According to PBE0-D3(BJ)/SMD//B3LYP-D4, the reaction between H3PO4 and Si(OH)2(CH2Cl)(OSiH3) in aqueous solution giving Si(OH)2(CH2Cl)(OP(O)(OH)2) and SiH3(OH) (undissociated solutes at 1 mol L⁻¹ in pure water, no explicit solvent molecules) (remark: checked against only a few measurements) has a free energy of reaction ΔGr (T = 25 °C) of 11.3 kJ/mol.